Computed values

a mean-field microkinetic model on optB88-vdW//rev-vdW-DF2 (worse than guessing on published processes) gives thermal ALD of ScSi on Sc/Si-terminated ScSi(010) (axes c < a < b) from ScCp2Cl, then SiHCl3, then H2 (doses: 10 Pa for 2 s then 100 Pa for 10 s then 100 Pa for 10 s, with 5 s purges) (remark: this model missed its lab check; the model has no silicide that is richer in Si; the model has no sink for the precursor's carbon, so any that stays limits growth; some by-products' volatility is assumed; saturation is unsure, as dense layers rebuild the surface; no growth of ScSi; that may be false, as this functional puts deposition too far uphill) a net Sc loading per cycle at T = 200 °C of 0.00 atoms/nm², a net Sc loading per cycle at T = 300 °C of 0.00 atoms/nm² and a net Sc loading per cycle at T = 400 °C of 0.00 atoms/nm².